Computed values

When the aluminum-strontium pair (Al_Hf–Sr_Hf) in monoclinic hafnia (space group P2_1/c) is calculated with DFT-HSE06 (remark: the host may rearrange around Al_Hf–Sr_Hf(-1); the host may rearrange around Sr_Hf(0)), the pair binding energy for Al_Hf[-1] + Sr_Hf[0] -> (Al_Hf-Sr_Hf)[-1] (positive means attraction) is 1.79 eV.